Calculated properties

crystal, system, method, remark, Ea from the adsorbed reactant [eV]
Mo(C2H5)F* → Mo(C2H5)* + F* on Mo(110), -, optB88-vdW//rev-vdW-DF2, the same calculation in rev-vdW-DF2 missed its lab check, 0.68
the reaction CHC(CF3)O* → CC(CF3)O* + H* on Ru(0001), -, optB88-vdW//rev-vdW-DF2, the same calculation in rev-vdW-DF2 missed its lab check, 0.51
CH3NC(CH3)(O)NCH3* → Me-amd* + O* on the Rh(111) surface, "Me-amd: N,N'-dimethylacetamidinate", r2SCAN+rVV10//rev-vdW-DF2, the same calculation in rev-vdW-DF2 missed its lab check; the slab's lower magnetic state isn't used, 0.53